Compound; Symmetry; System; Functional; Remark; Formation energy [eV]
InGa4NAs4; Cm; neutral Ga-on-As antisite (site 2 of 4), 30-atom cell, from the pure elements; r²SCAN+D3(BJ); -; 1.61
orthorhombic tungsten rhodium boride (W3RhB3); Cmcm, orthorhombic; neutral boron self-interstitial (B_{i}), 42-atom cell, from the pure elements; r²SCAN+SOC; doubtful: it includes the strain energy of another functional's geometry; 3.40
tetragonal intermetallic Pt6PdAl; P4/mmm, tetragonal; neutral aluminum vacancy (V_{Al}), 32-atom cell, from the pure elements; HSE06 hybrid DFT; doubtful: it includes the strain energy of another functional's geometry; 4.06
orthorhombic tantalum cobalt silicide (TaCoSi); Pnma, orthorhombic; neutral tantalum vacancy (V_{Ta}), 24-atom cell, from the pure elements; AM05; doubtful: it includes the strain energy of another functional's geometry; 4.20
tetragonal intermetallic ScPt9Sn2; P4/mmm, tetragonal; neutral platinum vacancy (V_{Pt}) (site 3 of 4), 24-atom cell, from the pure elements; r2SCAN meta-GGA; -; 1.02
ZrTaIr2; P4/mmm; neutral Ir vacancy, 32-atom cell, from the pure elements; r2SCAN meta-GGA; -; 2.63
Hf2Rh6C; Fm-3m; neutral O interstitial, 36-atom cell, from the pure elements; r2SCAN meta-GGA; -; 0.22
hexagonal intermetallic ZrCu2Sn; P6_3/mmc, hexagonal; neutral interstitial hydrogen atom (H_{i}), 32-atom cell, from the pure elements; SOGGA; doubtful: it includes the strain energy of another functional's geometry; 0.46
hexagonal nickel zinc germanide (Ni6Zn2Ge); P-62m, hexagonal; neutral germanium antisite on the nickel site (Ge_{Ni}) (12-fold site), 27-atom cell, from the pure elements; r2SCAN meta-GGA; -; 0.39
cubic intermetallic MgIrRhAl; F-43m, cubic; neutral aluminum antisite on the iridium site (Al_{Ir}), 32-atom cell, from the pure elements; rev-vdW-DF2; doubtful: it includes the strain energy of another functional's geometry; 0.73
hexagonal titanium zinc indium nitride (Ti4ZnInN2); P-6m2, hexagonal; neutral zinc antisite on the indium site (Zn_{In}), 32-atom cell, from the pure elements; HSE06 hybrid DFT; doubtful: it includes the strain energy of another functional's geometry; -0.06
cubic scandium tin oxide (Sc6Sn2O); Fm-3m, cubic; neutral scandium vacancy (V_{Sc}), 36-atom cell, from the pure elements; HSE06 hybrid DFT; doubtful: it includes the strain energy of another functional's geometry; 0.50
Ba2IrO4; P4/mmm; neutral Ba vacancy, 28-atom cell, from the pure elements; DFT-LDA; "not the ground state; doubtful: it includes the strain energy of another functional's geometry"; 6.45
tetragonal calcium silver zinc silicide (CaAgZnSi2); I-4m2, tetragonal; neutral silver vacancy (V_{Ag}), 25-atom cell, from the pure elements; DFT (PBEsol); -; 1.01
Pd2CuIn; I4/mmm; neutral Pd-on-Cu antisite, 32-atom cell, from the pure elements; HSE06 hybrid DFT; doubtful: it includes the strain energy of another functional's geometry; -0.35
orthorhombic Cd3HgS3Se; Amm2, orthorhombic; neutral cadmium antisite on the mercury site (Cd_{Hg}), 32-atom cell, from the pure elements; HSE06 hybrid DFT; doubtful: it includes the strain energy of another functional's geometry; -1.08